Calculated properties

We ran PBEsol on CdZnSi2P4 [I-4] and found that its effective mass of electrons is 0.46 m₀. We ran HSE06 on ScBiS₂ [P1, no. 1] and found that its volume per atom is 26 Å³ per atom. We ran LDA on B2 CoHf [Pm-3m] (remark: not the ground state) and found that its magnetization M is 0.1 Bohr magnetons per atom. When NbVO₅ [Ama2, no. 40] (+3.6% biaxial strain parallel to (001)) is calculated with r²SCAN+D3(BJ)-ATM, the calculated minimum direct band gap is 2.387 eV.